Relaxed structures from a DFT study of these cases:
- an O dangling bond (backed by two Al) with F in place of the O near the interface of amorphous Al2O3 on monolayer WSe2
- an O dangling bond (backed by two Al) near the interface of amorphous Al2O3 on monolayer WSe2

They can include metastable forms and reference structures, such as a clean host or a free molecule. Learned potentials proposed many of the starting structures, and made any amorphous part.

A periodic cell (Al64H8O100Se32W16), relaxed in r2SCAN+rVV10:
220
Lattice="13.1978 0 0 0 11.4296 0 0 0 19.3007" pbc="T T T"
Se 3.966 6.684 1.528
Se 7.277 6.692 1.546
Se 2.308 9.566 1.539
Se 5.617 9.568 1.522
Se 0.679 0.98 1.6
Se 3.962 0.996 1.55
Se 7.276 1.004 1.554
Se 10.573 1.002 1.594
Se 2.305 3.84 1.564
Se 5.618 3.84 1.561
Se 8.913 3.862 1.598
Se 12.199 3.88 1.631
Se 0.649 6.705 1.576
Se 10.563 6.729 1.604
Se 8.926 9.571 1.552
Se 12.207 9.579 1.569
W 2.333 0.034 3.229
W 5.617 0.041 3.207
W 8.909 0.04 3.232
W 3.962 2.896 3.23
W 7.263 2.897 3.241
W 2.326 5.746 3.217
W 5.617 5.753 3.215
W 0.665 8.621 3.222
W 3.97 8.597 3.182
W 7.257 8.608 3.195
W 10.564 8.628 3.248
W 12.223 0.039 3.255
W 0.674 2.899 3.259
W 10.555 2.903 3.269
W 8.91 5.765 3.254
W 12.204 5.772 3.272
Se 0.689 0.986 4.907
Se 3.979 0.987 4.893
Se 7.253 0.986 4.897
Se 10.555 0.982 4.917
Se 2.326 3.855 4.913
Se 5.609 3.854 4.898
Se 8.896 3.853 4.926
Se 12.216 3.854 4.936
Se 0.686 6.714 4.883
Se 3.971 6.706 4.87
Se 7.247 6.725 4.89
Se 10.552 6.732 4.929
Se 2.345 9.541 4.863
Se 5.601 9.556 4.854
Se 8.88 9.556 4.875
Se 12.225 9.568 4.912
H 1.375 7.433 7.006
H 1.86 10.871 7.123
H 9.571 6.199 7.421
O 12.381 0.526 7.692
H 7.473 8.417 7.757
O 6.994 9.263 7.808
O 9.733 10.236 7.773
O 1.42 2.196 7.919
O 9.471 5.389 7.928
O 1.545 10.409 7.906
O 1.325 7.514 7.974
Al 10.656 0.37 8.07
O 6.873 6.075 8.122
O 4.246 7.428 8.118
O 9.114 1.091 8.233
O 6.609 0.36 8.294
O 11.654 3.161 8.349
O 7.094 3.334 8.308
O 12.049 5.935 8.338
O 4.298 1.847 8.399
O 12.157 8.924 8.362
Al 8.047 10.826 8.369
Al 12.992 2.119 8.458
O 4.416 4.65 8.502
Al 5.353 8.848 8.518
Al 13.049 10.508 8.611
Al 5.396 3.208 8.681
Al 12.868 7.334 8.725
O 4.243 10.189 8.707
Al 10.924 4.68 8.828
Al 7.952 4.918 8.799
Al 5.378 6.227 8.903
Al 5.062 0.327 9.01
Al 2.737 7.212 9.001
Al 2.621 1.915 9.076
Al 8.287 2.299 9.117
Al 10.589 9.406 9.065
O 9.331 3.673 9.541
Al 2.479 10.151 9.498
O 11.367 10.989 9.663
O 2.291 5.721 9.819
O 5.957 7.921 9.853
O 9.765 8.165 9.887
O 2.712 0.401 10.034
O 0.728 10.025 10.082
O 8.359 10.439 10.113
O 13.162 1.675 10.233
Al 3.614 4.505 10.152
O 2.831 8.462 10.268
O 2.488 3.097 10.43
O 5.297 3.32 10.515
O 0.097 7.346 10.478
O 7.734 1.702 10.646
O 7.593 4.98 10.648
O 4.868 5.835 10.643
O 5.112 0.583 10.741
O 10.648 5.468 10.664
Al 0.989 5.888 11.054
Al 8.521 8.926 11.133
Al 11.942 0.68 11.152
Al 9.225 4.404 11.245
O 0.073 4.391 11.286
Al 10.689 7.217 11.292
Al 13.156 9.178 11.424
Al 8.546 0.24 11.455
Al 6.138 1.777 11.547
Al 0.941 2.693 11.517
Al 5.73 7.67 11.542
Al 6.016 4.71 11.57
Al 3.529 0.525 11.678
O 10.228 0.886 11.663
O 11.437 8.824 11.718
O 9.075 7.423 11.992
Al 2.781 8.06 12.049
O 6.886 8.914 12.041
O 10.43 3.434 12.16
Al 11.717 4.683 12.173
O 12.615 10.799 12.274
O 2.102 6.301 12.391
O 3.557 10.322 12.389
O 1.829 1.045 12.519
O 9.063 10.058 12.499
O 7.056 0.405 12.571
O 6.594 3.263 12.646
O 6.443 6.319 12.631
O 1.243 8.783 12.601
O 12.528 1.813 12.653
O 11.674 6.442 12.667
O 4.385 7.724 12.698
O 4.302 1.863 12.8
O 4.5 4.736 13.031
O 1.811 3.488 13.054
O 8.742 5.072 13.126
Al 10.815 9.982 13.085
Al 10.584 1.89 13.229
Al 8.1 6.71 13.174
Al 0.3 0.495 13.488
Al 7.335 9.63 13.63
Al 2.668 5.088 13.698
O 8.726 2.178 13.788
O 12.21 4.258 13.825
Al 5.047 6.405 13.842
Al 2.746 1.931 13.89
Al 5.19 3.173 13.911
Al 7.94 3.742 13.899
O 10.791 0.059 14.071
Al 3.923 10.303 14.074
Al 7.508 0.975 14.154
Al 11.808 7.057 14.298
Al 1.162 8.986 14.328
Al 0.492 3.561 14.363
O 7.876 7.999 14.366
O 10.97 8.674 14.39
O 5.565 9.919 14.62
O 0.485 10.562 14.734
O 3.322 0.413 14.848
O 0.952 1.873 14.848
O 3.575 6.168 14.833
O 7.918 10.845 14.81
O 6.143 1.799 14.934
O 6.542 4.312 14.856
O 2.86 9.063 14.874
O 10.98 2.305 14.991
O 3.657 3.183 14.952
O 1.397 4.952 14.997
O 0.204 7.644 14.977
Al 11.209 4.047 15.321
O 11.102 5.932 15.48
O 5.848 6.92 15.491
Al 10.639 0.644 15.752
O 9.407 4.168 15.921
Al 7.569 7.623 16.115
Al 10.565 8.941 16.135
O 12.814 3.623 16.229
O 8.951 1.193 16.419
Al 4.382 6.417 16.363
Al 5.758 10.135 16.395
O 9.416 7.696 16.542
Al 3.218 0.5 16.619
O 12.248 0.537 16.561
Al 6.619 4.7 16.565
O 9.926 10.471 16.562
Al 0.197 10.589 16.567
Al 8.233 10.899 16.562
Al 6.082 1.756 16.709
Al 0.296 1.872 16.655
Al 3.624 3.467 16.712
Al 0.893 4.84 16.685
Al 9.662 5.921 16.679
Al 3.022 8.954 16.683
Al 0.183 7.817 16.798
O 7.174 9.204 16.836
O 7.779 5.964 16.902
O 12.149 9.08 16.909
Al 8.965 2.817 17.019
O 4.843 4.78 17.002
O 1.339 9.183 17.038
O 4.069 10.373 16.98
O 6.588 0.14 17.088
O 1.516 0.513 17.078
O 4.329 1.858 17.154
O 7.15 3.101 17.259
O 2.023 3.641 17.32
O 3.713 7.58 17.379
O 0.375 6.27 17.481
O 10.239 2.86 18.218
O 10.507 5.464 18.158
H 11.418 5.781 18.211
H 11.797 2.383 18.34
O 12.801 2.208 18.392
H 10.427 3.821 18.388
H 13.183 2.94 18.896

A periodic cell (Al64FH7O99Se32W16), relaxed in r2SCAN+rVV10:
219
Lattice="13.1978 0 0 0 11.4296 0 0 0 19.3007" pbc="T T T"
Se 3.974 6.585 1.542
Se 2.314 9.467 1.549
Se 5.625 9.471 1.535
Se 0.684 0.885 1.611
Se 3.971 0.899 1.564
Se 7.285 0.909 1.572
Se 10.578 0.909 1.609
Se 2.314 3.744 1.577
Se 5.629 3.742 1.579
Se 8.921 3.768 1.621
Se 0.656 6.607 1.592
Se 7.288 6.594 1.563
Se 10.571 6.63 1.621
Se 8.935 9.472 1.568
Se 12.214 9.479 1.585
Se 12.204 3.788 1.651
W 3.969 2.799 3.244
W 2.333 5.65 3.233
W 5.626 5.657 3.23
W 0.675 8.523 3.236
W 3.975 8.499 3.193
W 7.266 8.509 3.21
W 2.341 11.363 3.239
W 5.625 11.373 3.221
W 8.916 11.371 3.247
W 0.684 2.805 3.271
W 7.272 2.801 3.263
W 10.562 2.808 3.288
W 8.922 5.672 3.275
W 12.21 5.681 3.292
W 10.573 8.525 3.266
W 12.228 11.372 3.267
Se 0.698 0.89 4.912
Se 3.986 0.889 4.906
Se 7.261 0.884 4.913
Se 10.56 0.884 4.929
Se 2.335 3.759 4.926
Se 5.614 3.759 4.914
Se 8.907 3.762 4.949
Se 0.695 6.617 4.905
Se 3.979 6.61 4.884
Se 7.255 6.628 4.907
Se 2.354 9.443 4.878
Se 5.604 9.456 4.863
Se 8.889 9.455 4.89
Se 12.233 9.47 4.925
Se 12.227 3.759 4.951
Se 10.561 6.633 4.959
H 1.411 7.563 7.025
H 1.726 11.142 7.102
O 12.348 0.594 7.675
H 7.465 8.513 7.716
O 6.972 9.35 7.784
O 9.703 10.278 7.753
O 1.487 10.535 7.813
O 1.394 2.246 7.909
Al 10.63 0.405 8.043
F 9.445 5.496 7.972
O 1.327 7.605 7.991
O 6.88 6.111 8.139
O 4.227 7.495 8.109
O 9.103 1.14 8.225
O 6.619 0.466 8.313
O 11.632 3.235 8.339
O 7.067 3.392 8.31
O 12.014 5.992 8.338
O 12.139 8.962 8.329
O 4.278 1.929 8.392
Al 12.961 2.18 8.444
Al 8.028 10.882 8.363
O 4.389 4.728 8.525
Al 5.327 8.925 8.485
O 4.23 10.294 8.603
Al 13.005 10.559 8.579
Al 5.37 3.289 8.691
Al 12.859 7.377 8.715
Al 10.905 4.741 8.844
Al 7.943 4.954 8.824
Al 5.37 6.295 8.887
Al 5.052 0.409 8.98
Al 2.733 7.315 9.036
Al 10.566 9.427 9.022
Al 2.603 2.007 9.069
Al 8.244 2.328 9.102
Al 2.449 10.27 9.36
O 9.3 3.716 9.517
O 11.351 11.014 9.633
O 5.942 8.004 9.821
O 2.305 5.836 9.865
O 9.758 8.207 9.888
O 2.696 0.471 10.01
O 0.723 10.07 10.02
O 8.336 10.473 10.103
O 13.141 1.724 10.216
Al 3.598 4.599 10.191
O 2.884 8.659 10.206
O 2.465 3.173 10.428
O 5.276 3.37 10.523
O 0.101 7.406 10.466
O 10.616 5.497 10.642
O 4.912 5.908 10.646
O 5.09 0.614 10.725
O 7.728 1.742 10.65
O 7.585 5.009 10.665
Al 11.94 0.7 11.132
Al 0.995 5.96 11.117
Al 8.504 8.947 11.114
Al 9.212 4.422 11.249
O 0.045 4.435 11.253
Al 10.674 7.243 11.283
Al 8.539 0.267 11.444
Al 13.169 9.193 11.375
Al 6.13 1.798 11.55
Al 0.893 2.772 11.498
Al 5.735 7.637 11.498
O 10.226 0.904 11.648
Al 6.008 4.73 11.592
Al 3.509 0.589 11.657
O 11.449 8.834 11.722
O 9.057 7.437 11.976
Al 2.98 8.65 11.998
O 6.876 8.909 12.028
O 10.428 3.451 12.145
Al 11.714 4.699 12.171
O 12.627 10.817 12.231
O 3.594 10.338 12.4
O 1.857 0.988 12.539
O 1.995 6.194 12.491
O 1.298 8.848 12.545
O 9.055 10.07 12.485
O 7.043 0.417 12.556
O 12.541 1.827 12.639
O 6.428 6.335 12.647
O 4.366 7.77 12.633
O 6.589 3.274 12.65
O 11.646 6.449 12.653
O 4.298 1.868 12.796
O 4.498 4.75 13.022
O 1.781 3.441 13.06
O 8.735 5.083 13.126
Al 10.811 9.976 13.073
Al 10.582 1.898 13.214
Al 8.089 6.723 13.168
Al 0.303 0.483 13.468
Al 7.353 9.631 13.61
Al 2.62 5.094 13.711
O 8.722 2.181 13.772
O 12.208 4.268 13.826
Al 4.988 6.452 13.81
Al 2.728 1.942 13.89
Al 5.186 3.196 13.916
Al 7.945 3.749 13.909
O 10.801 0.058 14.047
Al 7.5 0.981 14.144
Al 3.941 10.362 14.132
Al 11.797 7.048 14.285
Al 1.172 8.952 14.285
Al 0.474 3.536 14.37
O 7.885 8.012 14.359
O 10.959 8.667 14.378
O 5.57 9.94 14.626
O 0.484 10.53 14.703
O 3.554 6.179 14.835
O 2.871 9.085 14.844
O 7.921 10.851 14.793
O 3.324 0.443 14.864
O 0.935 1.848 14.853
O 6.133 1.793 14.931
O 6.541 4.298 14.866
O 0.204 7.625 14.942
O 10.977 2.303 14.973
O 3.653 3.187 14.952
O 1.4 4.892 15.039
Al 11.202 4.043 15.321
O 11.089 5.928 15.474
O 5.834 6.944 15.46
Al 10.636 0.635 15.731
O 9.392 4.158 15.909
Al 7.556 7.622 16.099
Al 10.557 8.929 16.123
O 12.791 3.597 16.245
Al 4.386 6.42 16.349
O 8.951 1.189 16.403
Al 5.76 10.132 16.407
O 12.242 0.511 16.539
O 9.405 7.689 16.535
O 9.924 10.463 16.541
Al 0.191 10.561 16.534
Al 8.232 10.897 16.547
Al 3.21 0.508 16.638
Al 6.613 4.686 16.57
Al 0.281 1.843 16.655
Al 6.076 1.752 16.706
Al 3.613 3.47 16.712
Al 0.878 4.802 16.712
Al 9.647 5.917 16.67
Al 3.023 8.95 16.663
Al 0.181 7.793 16.768
O 7.177 9.204 16.83
O 7.762 5.963 16.888
O 12.147 9.057 16.884
Al 8.96 2.807 17.017
O 4.838 4.783 16.997
O 1.337 9.158 17.004
O 4.063 10.375 16.966
O 6.59 0.138 17.086
O 1.506 0.487 17.074
O 4.325 1.861 17.16
O 7.148 3.091 17.264
O 2.016 3.61 17.348
O 3.732 7.591 17.368
O 0.366 6.255 17.471
O 10.486 5.447 18.146
O 10.238 2.842 18.21
H 11.391 5.778 18.215
H 11.795 2.349 18.348
O 12.794 2.155 18.396
H 10.426 3.803 18.385
H 13.189 2.866 18.92

A periodic cell (Al64FH7O99Se32W16), relaxed in HSE06+D3(BJ):
219
Lattice="13.1978 0 0 0 11.4296 0 0 0 19.3007" pbc="T T T"
Se 3.986 0.85 1.613
Se 7.297 0.858 1.625
Se 2.33 3.694 1.625
Se 5.644 3.692 1.63
Se 3.989 6.536 1.592
Se 7.303 6.543 1.615
Se 0.67 6.555 1.641
Se 2.327 9.419 1.598
Se 5.64 9.421 1.589
Se 8.948 9.421 1.621
Se 12.226 9.429 1.633
Se 0.693 0.839 1.653
Se 10.588 0.86 1.658
Se 8.935 3.715 1.671
Se 12.219 3.736 1.698
Se 10.585 6.576 1.67
W 3.987 8.45 3.23
W 7.28 8.459 3.25
W 3.983 2.749 3.279
W 7.286 2.75 3.301
W 0.698 2.756 3.305
W 10.577 2.757 3.324
W 2.348 5.6 3.268
W 5.64 5.607 3.268
W 8.936 5.62 3.312
W 12.225 5.629 3.327
W 0.69 8.475 3.27
W 10.586 8.474 3.301
W 2.353 11.315 3.271
W 5.637 11.323 3.26
W 8.929 11.319 3.286
W 12.24 11.323 3.301
Se 0.711 0.84 4.929
Se 3.997 0.839 4.926
Se 7.273 0.833 4.936
Se 10.573 0.834 4.95
Se 2.349 3.71 4.947
Se 5.626 3.709 4.936
Se 0.713 6.57 4.924
Se 3.993 6.562 4.906
Se 7.269 6.577 4.931
Se 2.365 9.398 4.9
Se 5.616 9.405 4.887
Se 8.905 9.403 4.916
Se 12.247 9.42 4.943
Se 8.921 3.711 4.971
Se 12.243 3.708 4.97
Se 10.575 6.583 4.978
H 1.383 7.451 7.036
H 1.712 11.127 7.097
O 12.342 0.618 7.695
H 7.452 8.542 7.733
O 6.961 9.373 7.808
O 9.701 10.293 7.769
O 1.478 10.547 7.825
O 1.387 2.269 7.926
F 9.436 5.509 7.987
O 1.315 7.594 7.991
Al 10.628 0.413 8.052
O 4.22 7.506 8.111
O 9.108 1.155 8.232
O 6.873 6.115 8.158
O 6.622 0.483 8.332
O 7.069 3.402 8.319
O 12.14 8.988 8.35
O 4.28 1.946 8.393
O 11.646 3.274 8.358
O 11.997 6.031 8.352
Al 8.029 10.903 8.381
Al 12.958 2.205 8.461
O 4.388 4.738 8.526
Al 5.312 8.938 8.491
O 4.229 10.313 8.606
Al 13.002 10.584 8.597
Al 5.372 3.304 8.697
Al 12.855 7.402 8.732
Al 7.937 4.962 8.838
Al 10.906 4.769 8.855
Al 5.363 6.309 8.894
Al 5.05 0.428 8.984
Al 2.726 7.331 9.037
Al 10.568 9.453 9.041
Al 2.605 2.028 9.07
Al 8.248 2.343 9.107
Al 2.448 10.293 9.361
O 9.299 3.733 9.526
O 11.353 11.036 9.643
O 5.918 8.013 9.822
O 2.309 5.854 9.869
O 9.775 8.23 9.907
O 2.704 0.492 10.006
O 0.725 10.097 10.029
O 8.357 10.487 10.112
O 13.14 1.746 10.227
Al 3.598 4.615 10.186
O 2.878 8.681 10.197
O 2.469 3.193 10.426
O 5.279 3.379 10.52
O 0.109 7.423 10.476
O 7.739 1.75 10.65
O 4.91 5.91 10.644
O 5.091 0.632 10.726
O 7.586 5.017 10.671
O 10.618 5.513 10.652
Al 11.945 0.722 11.144
Al 1.002 5.974 11.123
Al 8.53 8.966 11.126
Al 9.216 4.444 11.254
O 0.049 4.454 11.26
Al 10.684 7.26 11.295
Al 8.553 0.284 11.445
Al 13.176 9.212 11.377
Al 6.141 1.808 11.536
Al 0.898 2.791 11.497
Al 5.743 7.658 11.495
Al 6.003 4.74 11.583
Al 3.511 0.614 11.652
O 10.232 0.926 11.652
O 11.463 8.849 11.733
O 9.068 7.451 11.981
Al 2.988 8.68 11.987
O 6.896 8.921 12.015
O 10.428 3.474 12.153
Al 11.718 4.713 12.176
O 12.629 10.835 12.233
O 3.596 10.363 12.388
O 7.054 0.429 12.544
O 1.858 1.011 12.526
O 2.004 6.194 12.49
O 1.31 8.863 12.536
O 9.069 10.089 12.488
O 12.542 1.843 12.639
O 6.587 3.277 12.633
O 6.425 6.354 12.631
O 4.369 7.791 12.615
O 11.65 6.46 12.657
O 4.293 1.885 12.788
O 4.509 4.76 13.008
O 1.784 3.452 13.055
O 8.721 5.098 13.113
Al 10.826 9.998 13.072
Al 10.588 1.918 13.214
Al 8.082 6.739 13.152
Al 0.31 0.506 13.46
Al 7.363 9.65 13.594
Al 2.627 5.099 13.705
O 8.723 2.199 13.767
O 12.213 4.277 13.826
Al 4.986 6.461 13.786
Al 2.729 1.962 13.873
Al 5.186 3.205 13.897
Al 7.93 3.755 13.871
O 10.806 0.079 14.039
Al 7.502 0.999 14.127
Al 3.944 10.388 14.115
Al 11.8 7.071 14.281
O 7.885 8.031 14.338
Al 1.18 8.974 14.272
Al 0.48 3.549 14.365
O 10.969 8.688 14.373
O 5.574 9.969 14.597
O 0.494 10.551 14.684
O 3.324 0.465 14.843
O 0.936 1.861 14.839
O 6.547 4.304 14.839
O 3.563 6.187 14.817
O 2.88 9.109 14.818
O 7.921 10.872 14.776
O 6.136 1.809 14.909
O 3.656 3.205 14.933
O 0.208 7.651 14.922
O 10.98 2.319 14.972
O 1.407 4.902 15.026
Al 11.212 4.06 15.318
O 5.843 6.95 15.427
O 11.102 5.947 15.468
Al 10.638 0.649 15.718
O 9.42 4.18 15.915
Al 7.564 7.642 16.073
Al 10.567 8.947 16.113
O 12.811 3.607 16.237
Al 4.404 6.436 16.323
O 8.963 1.203 16.396
Al 5.771 10.161 16.37
O 12.246 0.516 16.518
Al 6.628 4.704 16.535
O 9.411 7.707 16.513
O 9.926 10.478 16.525
Al 0.201 10.576 16.507
Al 8.238 10.917 16.524
Al 3.214 0.534 16.611
Al 0.271 1.848 16.633
Al 3.037 8.972 16.632
Al 6.086 1.773 16.679
Al 3.63 3.495 16.691
Al 0.897 4.821 16.7
Al 9.656 5.935 16.658
Al 0.192 7.813 16.743
O 7.178 9.225 16.8
O 7.769 5.984 16.852
O 12.16 9.076 16.869
O 4.072 10.4 16.931
Al 8.974 2.824 17
O 4.858 4.803 16.97
O 1.35 9.177 16.97
O 6.598 0.16 17.061
O 1.511 0.51 17.052
O 4.335 1.881 17.133
O 7.159 3.11 17.233
O 2.054 3.666 17.348
O 3.755 7.619 17.327
O 0.387 6.28 17.443
O 10.471 5.481 18.146
O 10.227 2.862 18.216
H 11.37 5.809 18.223
H 11.801 2.356 18.349
O 12.79 2.154 18.385
H 10.406 3.817 18.389
H 13.195 2.834 18.935
